{"formula": "ruthenium iridium silicide RuIr2Si2", "sg": "P-3m1", "case": "(10-12) slab", "xc": "r²SCAN", "WF [eV]": 5.00}
{"formula": "TiTeSe", "sg": "P3m1", "xc": "r2SCAN+D4", "formation energy [eV per atom]": -1.08}
{"formula": "Cd2PCl2", "sg": "P21/c", "xc": "DD-RSH-CAM with spin-orbit coupling", "calculated DD-RSH-CAM minimum direct gap minus fundamental gap [eV]": 0.08}
{"formula": "lithium tungsten oxide LiWO3", "sg": "R3c", "xc": "r²SCAN", "magnetic moment [μB/atom]": 0.00}
{"formula": "wurtz-stannite Ag2CdSiS4", "xc": "r²SCAN", "ε_∞ (r2SCAN)": 5.71}
{"formula": "BaNb8O14", "sg": "Pbam", "xc": "r²SCAN", "volume [Å3/atom]": 12.5}
{"formula": "magnesium tungsten fluoride MgWF6", "sg": "R-3", "xc": "r2SCAN+U", "modulus of rigidity [GPa]": 17, "modulus of elasticity [GPa]": 40}
{"formula": "TaCu2", "sg": "P63/mmc", "xc": "r²SCAN", "bulk modulus B [GPa]": 197}
{"formula": "intermetallic V4Mo3Al", "sg": "P4/mmm", "xc": "r2SCAN, from the Fermi surface", "⟨ħω_p⟩ [eV]": 4.02}
{"formula": "lead tin telluride Pb3SnTe4", "sg": "P4/mmm", "xc": "r2SCAN+rVV10", "magnetic moment [μB/atom]": 0.00}
{"formula": "titanium iron germanide TiFe6Ge6", "sg": "P6/mmm", "case": "(0001) slab", "xc": "r²SCAN", "E_surf [J m-2]": 1.28}
{"formula": "manganese cobalt germanide Mn3Co4Ge", "sg": "I4/mmm", "xc": "r²SCAN", "density ρ [g/cm³]": 8.29, "cohesive energy [eV per atom]": 4.21}